Computed values

r2SCAN predicts that monoclinic CaCr$_{2}$SiO$_{6}$ [C2, no. 5] has a net moment of 0.60 μB/atom.
PBEsol predicts that C15 ZrMn2 [Fd-3m] has a net moment of 0.46 μB/atom.